With r2SCAN-D4//ωB97X-D3(BJ), we obtain for the gas-phase DEA reaction e⁻ + LaH → La⁻ + H (remark: not checked against measurements; an atom's spin-orbit lowering may be too small) an Eth (thermochemical, 0 K) of 2.22 eV. With ωB97M-V//ωB97X-D3(BJ), we obtain for the gas-phase ion-pair formation e⁻ + Ir(C5Me5)(C2H4)2 → Ir(C5Me5)(C2H4)⁻ + C2H4⁺ + e⁻ (remark: not checked against measurements) an Eth (thermochemical, 0 K) of 11.67 eV. Calculations on the gas-phase ion-pair formation e⁻ + Zn(tBu) → Zn⁺ + tBu⁻ + e⁻ with B2GP-PLYP-D3(BJ)//ωB97X-D3(BJ) (remark: not checked against measurements) yield an Eth (thermochemical, 0 K) of 9.70 eV. With PBE0-D3(BJ)//ωB97X-D3(BJ), we obtain for the gas-phase dissociative electron attachment e⁻ + TaCl5(NMe3) → TaCl5⁻ + NMe3 (remark: not checked against measurements) an Eth (thermochemical, 0 K) of -1.48 eV. With r2SCAN-D4//ωB97X-D3(BJ), we obtain for the F⁻ + W(NH₂)⁺ ion-pair channel of gas-phase WF(NH₂) under electron impact (remark: not checked against measurements; a ground state's spin is unsure) an Eth (thermochemical, 0 K) of 9.31 eV. With r2SCAN-D4//ωB97X-D3(BJ), we obtain for the gas-phase dissociative electron attachment e⁻ + GaMe(tBu) → GaMe + tBu⁻ (remark: not checked against measurements) an Eth (thermochemical, 0 K) of 1.16 eV. With B2GP-PLYP-D3(BJ)//ωB97X-D3(BJ), we obtain for the gas-phase ion-pair formation e⁻ + GaPhCl2 → GaPhCl⁺ + Cl⁻ + e⁻ (remark: not checked against measurements) an Eth (thermochemical, 0 K) of 7.63 eV. Calculations on the gas-phase dissociative ionization e⁻ + TiCpMe2 → TiCpMe⁺ + CH3 + 2 e⁻ with B2GP-PLYP-D3(BJ)//ωB97X-D3(BJ) (remark: not checked against measurements) yield an Eth (thermochemical, 0 K) of 8.67 eV. With CCSD(T)//ωB97X-D3(BJ), we obtain for the gas-phase dissociative ionization e⁻ + BHMe2 → BHMe⁺ + CH3 + 2 e⁻ (remark: not checked against measurements) an Eth (thermochemical, 0 K) of 11.40 eV. Calculations on the gas-phase dissociative ionization e⁻ + NHEt → MeCH=NH⁺ + H + 2 e⁻ (parent molecule: ethylaminyl radical) with PBE0-D3(BJ)//ωB97X-D3(BJ) (remark: not checked against measurements) yield an Eth (thermochemical, 0 K) of 10.46 eV. Calculations on the gas-phase DEA pathway from As(OH)₂ to the fragment anion OH⁻ and its neutral counterpart As(OH) with ωB97M-V//ωB97X-D3(BJ) (remark: not checked against measurements) yield an Eth (thermochemical, 0 K) of 1.83 eV. With PBE0-D3(BJ)//ωB97X-D3(BJ), we obtain for the gas-phase ion-pair formation e⁻ + ZrH(NHMe)3 → Zr(NHMe)3⁺ + H⁻ + e⁻ (remark: not checked against measurements) an Eth (thermochemical, 0 K) of 7.78 eV.